formula & space group & system & method & result \\
\hline
MgHfAu2 & Fm-3m, no. 225 & on the lattice of MgHfPd2 & r2SCAN meta-GGA & N(E) within ~0.2 eV of EF 0.433 states/eV per atom; mean Fermi velocity ⟨vF⟩ 7.108 10⁵ m/s \\
CsAgLi2Sn2S4 & Cm, no. 8 & - & DFT (PBEsol) & formation energy from the elements -0.70 eV atom⁻¹ \\
BaSr3Ag4Se6 & Cm, no. 8 & - & r2SCAN+D3(BJ)-ATM & effective mass of electrons 0.19 m₀ \\
InNi2Ga & P4/mmm & - & SevenNet-l3i5 (machine-learned potential) & formation energy from the elements -0.26 eV atom⁻¹ \\